LDA gives MgZnO2 [P3m1] a harmonic average of the effective mass of holes over crystal directions of 1.006 m0.